Simulation summary

crystal  symmetry  method  result
NiAgAl$_{2}$  P4/mmm, #123  r2SCAN  density of states within about 0.4 eV of the Fermi level 0.261 states/eV per atom
InSiS3  P-31m  HSE06+D3  lattice constant a 6.190 Å; lattice constant c 6.710 Å; density 3.566 g/cm³; mean distance to the nearest neighbour 2.235 Å; mean spacing of the layers 6.710 Å